Computed values

r2SCAN predicts that Co₂Si₃O₈ [I2₁2₁2₁, orthorhombic] has an E_f of -2.39 eV/atom.

r2SCAN gives V₆ZnSn [R-3m, rhombohedral] an E_f of -0.09 eV/atom.

r²SCAN+rVV10 gives FeNi₂Bi [Pmma, orthorhombic] an E_f of -0.04 eV/atom.

r2SCAN gives A15 V₃Ni an E_f of -0.17 eV/atom.

r2SCAN predicts that CoBeB [Pna2₁, orthorhombic] has an E_f of -0.11 eV/atom.

r²SCAN+U gives MnInMoO₄ [Imma, orthorhombic] an E_f of -1.92 eV/atom.

HSE06 predicts that BaS₃O₉ [Imm2, orthorhombic] has an E_f of -1.68 eV/atom.

r²SCAN+rVV10 predicts that Ir₂OS₃ [P1, triclinic] has an E_f of -0.59 eV/atom.

r2SCAN gives TiTaC [P2₁/m, monoclinic] an E_f of -0.70 eV/atom.

r²SCAN+rVV10 gives SiBOF5 [P21/m] an E_f of -3.14 eV/atom.

r2SCAN predicts that PrZn₃WN₅ [Ima2, orthorhombic] has an E_f of -0.63 eV/atom.

r2SCAN predicts that PtZn₂ [P6₃/mmc, hexagonal] (ISPIN = 1) has an E_f of -0.42 eV/atom.

r2SCAN gives CoPd₅Bi₄Se₄ [C2, monoclinic] an E_f of -0.31 eV/atom.

r²SCAN+rVV10 gives Li₂Tl₂SiTe₄ [Ibam, orthorhombic] an E_f of -0.55 eV/atom.

r2SCAN gives TaVGe₂ [P2₁, monoclinic] an E_f of -0.27 eV/atom.

r2SCAN predicts that PtTh3H4O4 [P4/mmm] has an E_f of -2.30 eV/atom.

r²SCAN+U+rVV10 predicts that BiTi₂O₅ [C2/m, monoclinic] has an E_f of -2.73 eV/atom.

r2SCAN predicts that YScTi2Fe6Al2 [Pm] has an E_f of -0.19 eV/atom.

r²SCAN+rVV10 gives BaZrSe₂S [Pnma, orthorhombic] an E_f of -2.03 eV/atom.

r²SCAN+rVV10 predicts that ZnP [P42/mnm] (no spin) has an E_f of -0.27 eV/atom.

r2SCAN gives SrCuIn₅ [Cmmm, orthorhombic] an E_f of -0.30 eV/atom.

r²SCAN+rVV10 predicts that BiAl3O6 [P-1] has an E_f of -2.75 eV/atom.

r²SCAN+rVV10 gives SnF₂ [Pbcn, orthorhombic] (ISPIN = 1) an E_f of -2.45 eV/atom. Measurements on SnF2 (C2/c) find a formation enthalpy of -648.5 kJ/mol (298.15 K).

r²SCAN+rVV10 gives PNF₂ [Cmc2₁, orthorhombic] an E_f of -1.96 eV/atom.